{"formula": "ordered Sc0.5In0.5N", "sg": "Pmmn", "case": "(010) surface, 4.6 Å film", "xc": "DFT (PBE)", "electron affinity [eV]": 2.83}
{"formula": "silicon carbide", "sg": "P-6m2", "case": "2D sheet, 1 layer", "xc": "rev-vdW-DF2", "electron affinity [eV]": 2.66, "expt.": "SiC (4H, P63mc): electron affinity 3.7 eV (approximate)"}
{"formula": "MnHgSeTe", "sg": "P3m1", "case": "(11-20) surface, 8.8 Å film", "xc": "rev-vdW-DF2", "remark": "not the ground state", "electron affinity [eV]": 4.88}
{"formula": "ordered GeS0.5Se0.5", "sg": "Pmc21", "case": "2D sheet, 1 layer", "xc": "DFT-LDA", "electron affinity [eV]": 3.50}
{"formula": "cubic boron arsenide", "case": "(110) surface, 10.2 Å film", "xc": "DFT-LDA", "electron affinity [eV]": 4.85}
{"formula": "ordered Mg0.5Cd0.5Te", "sg": "P3m1", "case": "(11-20) surface, 4.6 Å film", "xc": "HSE06@PBE", "electron affinity [eV]": 3.04}
{"formula": "silver cobalt oxide", "sg": "R-3m", "case": "(11-20) surface, 4.3 Å film", "xc": "r2SCAN meta-GGA", "electron affinity [eV]": 4.64}
{"formula": "W2Mo2S5Se3", "sg": "Cm", "case": "sheet, 2 layers", "xc": "optB88-vdW", "remark": "doubtful", "electron affinity [eV]": 3.85}
{"formula": "BaLa2HfO6", "sg": "P21/c", "case": "(001) surface, 8.7 Å film", "xc": "DFT (PBEsol)", "electron affinity [eV]": 1.14}
{"formula": "Cd3SSeTe", "sg": "Imm2", "case": "(010) surface, 11.1 Å film", "xc": "DFT (PBE)", "electron affinity [eV]": 4.35}
{"formula": "hafnium germanate", "sg": "Cmmm", "case": "(100) surface, 9.7 Å film", "xc": "PBE0@PBE", "electron affinity [eV]": 6.00}
{"formula": "ordered Sc0.5Ga0.5N", "sg": "P3m1", "case": "(11-20) surface, 10.1 Å film", "xc": "r2SCAN meta-GGA", "electron affinity [eV]": 2.18}
{"formula": "ordered PtSSe0.5Te0.5", "sg": "P3m1", "case": "2D sheet, 1 layer", "xc": "DFT-LDA", "remark": "doubtful", "electron affinity [eV]": 5.31}
{"formula": "Pb3SSeTe", "sg": "P3m1", "case": "(11-20) surface, 10.9 Å film", "xc": "HSE06@PBE", "electron affinity [eV]": 3.82}
{"formula": "BSbO4", "sg": "I-4", "case": "(100) surface, 4.8 Å film", "xc": "DFT-LDA", "electron affinity [eV]": 3.25}
{"formula": "copper iodide", "sg": "P3m1", "case": "2D sheet, 3 layers", "xc": "PBE+D3(BJ)+SOC", "electron affinity [eV]": 2.52, "expt.": "CuI (F-43m): electron affinity 3 eV"}
{"formula": "CdSb-type zinc monoarsenide", "case": "(001) surface, 3.8 Å film", "xc": "DFT (PBE)", "electron affinity [eV]": 3.62}
{"formula": "Mg2H2O3", "sg": "P-3m1", "case": "sheet, 2 layers", "xc": "PBE0@PBE", "electron affinity [eV]": 0.53}
{"formula": "monoclinic AlNbO4", "sg": "C2/m", "case": "(100) surface, 17.5 Å film", "xc": "DFT (PBE)", "electron affinity [eV]": 4.40}
{"formula": "4H-cadmium iodide", "case": "2D sheet, 3 layers", "xc": "PBEsol+D3(BJ)", "electron affinity [eV]": 4.06}
{"formula": "InGa2Al3Sb6", "sg": "C2", "case": "(100) surface, 20.0 Å film", "xc": "DFT (PBE)", "electron affinity [eV]": 4.06}
{"formula": "CuPt-ordered GaAlAs2", "sg": "R3m", "case": "(11-20) surface, 4.0 Å film", "xc": "BLYP", "electron affinity [eV]": 3.23}
{"formula": "Al4SiO8", "sg": "C2/m", "case": "(001) surface, 22.1 Å film", "xc": "DFT-LDA", "electron affinity [eV]": 4.40}
{"formula": "zinc-blende GaSb", "sg": "F-43m", "case": "(110) surface, 13.0 Å film", "xc": "HSE06 hybrid DFT", "electron affinity [eV]": 3.77, "expt.": "electron affinity 4.06 eV (single crystal, (110) face, photoelectric threshold minus gap)"}